Calculated properties

CaMg5As4 in P-3m1, trigonal, Al atom occupying a Mg lattice site (site 1 of 3), 1/35 substitution
functional: HSE06+SOC
calculated widest gap near the Fermi level: 0.457 eV
calculated gap between filled and empty levels: 0.414 eV
net spin moment of the cell: 0.999 μB
largest spin moment on one atom: 0.220 μB
largest orbital moment on one atom, in size: 0.000 μB

La6IrP2Se3 in P-1, triclinic, neutral interstitial La, 36-atom host supercell
functional: DFT (PBEsol)
density of states within about 0.4 eV of the Fermi level: 0.499 states/eV per atom

2H-copper aluminum oxide, Cd atom occupying a Cu lattice site, 1/8 substitution
functional: r2SCAN meta-GGA
net spin moment of the cell: 0.938 μB
largest spin moment on one atom: 0.177 μB

BaRh2Zn2 in I4/mmm, La substituting for Ba, 1 in 5
functional: r2SCAN meta-GGA
substitution energy: -1.39 eV

CoSe2 in C2/m, (100) surface, 8.8 Å film
functional: HSE06 hybrid DFT
remark: doubtful: it includes the strain energy of another functional's geometry
surface energy: 0.76 J/m²

Mg2Zn6S7Se in Cm, monoclinic, neutral vacancy on the Mg sublattice (site 2 of 2), 32-atom host supercell, chemical potentials taken from the elemental phases
functional: r2SCAN meta-GGA
formation energy: 5.99 eV

Ge4S2SeTe(11-20) surface in R3m, rhombohedral, 5.9 Å slab
functional: r2SCAN+SOC
remark: doubtful: it includes the strain energy of another functional's geometry
surface energy: 0.30 J/m²

GdPt2Si2(100) surface in P4/nmm, tetragonal, 8.3 Å slab
functional: MACE-MPA-0 (machine-learned potential)
surface energy: 1.25 J/m²

Cd2GeAs4 in Pnma, Ga substituting for Cd, 1 in 8
functional: r2SCAN meta-GGA
lattice constant a: 7.279 Å
lattice constant b: 7.500 Å
lattice constant c: 12.62 Å
mean distance from the doped site to its 4 nearest neighbours: 2.571 Å
change in volume per atom: -0.765 %

Mg3Cd3S2Te4 in P1, triclinic
functional: DFT (PBEsol)
calculated widest gap near the Fermi level: 1.126 eV
calculated gap between filled and empty levels: 1.126 eV

BaCaAg2As2 in P-3m1, Pb substituting for Ag, 1 in 8
functional: DFT (PBEsol)
calculated gap between filled and empty levels: 0.000 eV

Ba3Ca3As4P2 in R32, rhombohedral
functional: DFT (PBEsol)
volume: 29.6 Å³ per atom

BeZnS2 in P-4m2, tetragonal, Te atom occupying a S lattice site, 1/16 substitution
functional: DD-PBE0
calculated widest gap near the Fermi level: 3.822 eV
calculated gap between filled and empty levels: 3.822 eV

VSn2NbS8 in P2/m, monoclinic
functional: HISS
largest spin moment on one atom: 1.872 μB

V3Mo3Al in P-1, triclinic
functional: HSE12
calculated band gap: 0.00 eV

Ti5In(10-10) surface in P-62m, hexagonal, 13.1 Å slab
functional: HSE06 hybrid DFT
density of states within about 0.2 eV of the Fermi level: 0.728 states/eV per atom

Ru2PtNiAl4(11-20) surface in R-3m, rhombohedral, 6.3 Å slab
functional: r2SCAN+rVV10
calculated band gap: 0.00 eV

K2CdGeO4 in I-4, tetragonal
functional: DFT (PBEsol)
electron effective mass: 0.39 electron masses

Ta2O5 in Cmmm, Pd substituting for Ta, 25% Pd
functional: DFT-LDA
remark: doubtful: the moment doesn't fit the electron count, so bands are partly filled on this k-mesh
net spin moment of the cell: 0.680 μB
largest spin moment on one atom: 0.137 μB

SrMg2PtIn in I4mm, tetragonal, neutral vacancy on the Sr sublattice, 25-atom host supercell
functional: HSE03
density of states within about 0.4 eV of the Fermi level: 0.425 states/eV per atom

Sn3SiO8 in Immm, orthorhombic
functional: DFT (PBEsol)
formation energy: -1.95 eV per atom

V2MnPd8 in C2/m, monoclinic
functional: DFT (PBEsol)
remark: doubtful
bulk modulus: 193 GPa

MgCoNi2N in P4/mmm, neutral N vacancy, 30-atom cell, from the pure elements
functional: r2SCAN meta-GGA
formation energy: 1.18 eV

Ca2MoO5 in I4mm, tetragonal
functional: r2SCAN+rVV10
volume: 15.7 Å³ per atom

BaPbSn2O6 in Pmm2, orthorhombic, La atom occupying a Ba lattice site, 1/4 substitution
functional: PET-OMat-S (machine-learned potential)
substitution energy: -1.72 eV

MnAu14Ge in Amm2, orthorhombic, neutral interstitial Mn, 32-atom host supercell, chemical potentials taken from the elemental phases
functional: r2SCAN meta-GGA
formation energy: 0.86 eV

Sr2Au2Sb(100) surface in Immm, orthorhombic, 11.4 Å slab
functional: mBEEF
work function: 3.23 eV

Sn2Si5C in Pm, monoclinic
functional: HSE06 hybrid DFT
density of states within about 0.4 eV of the Fermi level: 0.160 states/eV per atom

Au4Ag7Sb(110) surface in C2/m, monoclinic, 11.2 Å slab
functional: HSE06 hybrid DFT
remark: doubtful: it includes the strain energy of another functional's geometry
surface energy: 0.85 J/m²

SrBiF5(010) surface in C2/c, monoclinic, 8.0 Å slab
functional: WC
electron affinity: 1.81 eV

SrWO4 in C2/c, Ag substituting for W, 1 in 4
functional: SOGGA11
net spin moment of the cell: 3 μB
largest spin moment on one atom: 0.706 μB

Ba2HfTe4 in P21/m, monoclinic, Sc atom occupying a Hf lattice site, 1/4 substitution
functional: r2SCAN meta-GGA
remark: doubtful
substitution energy: -0.01 eV